Computed values

Al$_4$NiY (space group Cmcm, No. 63), r2SCAN structure, axes a < c < b
functional: LAK
ballistic conductance per area (across the (001) plane): 0.498 ×10¹⁵ S/m²
ballistic conductance per area (across the (100) plane): 0.539 ×10¹⁵ S/m²
ballistic conductance per area (across the (010) plane): 0.303 ×10¹⁵ S/m²
ballistic conductance per area (across the (110) plane): 0.526 ×10¹⁵ S/m²
ballistic conductance per area (across the (101) plane): 0.533 ×10¹⁵ S/m²
ballistic conductance per area (across the (011) plane): 0.467 ×10¹⁵ S/m²

clean (100) surface of TiN, reaction acetone → C3H6O* (in which its C bonds to the surface's N), 1.16 nm² cell, gas at 10 Pa
functional: transition-state theory on r2SCAN+rVV10
remark: this method missed its lab check on sticking probabilities; the product can fall back, so it assumes a further step that takes 1 s; with estimated vibrations
log10 of the net rate per site in s⁻¹, ignoring competing reactions (150 °C): -4.2
log10 of the net rate per site in s⁻¹, ignoring competing reactions (250 °C): -5.4
log10 of the net rate per site in s⁻¹, ignoring competing reactions (350 °C): -6.7
log10 of the net rate per site in s⁻¹, ignoring competing reactions (450 °C): -7.6

an O vacancy in amorphous In-Ga oxide (In:Ga = 1:2), 180-atom sample no. 8, Fermi level at the conduction band minimum, against ½O2
functional: r2SCAN meta-GGA
remark: a learned potential made the glass; not checked against measurements; corrected for the glass's own relaxation
formation energy at the most stable site (charge +2): 1.90 eV

hydroxylated α-cristobalite SiO$_2$(101) (4.9 OH/nm², single silanols), etch step (*O)3SiF + PF3(g) → (*O)2SiF2 + *OPF2 (PF3 breaking the Si-O back bond), 1.63 nm² cell
functional: r2SCAN+rVV10
change in the cell's outward dipole (with the products adsorbed, from the surface before the step): -0.02 e Å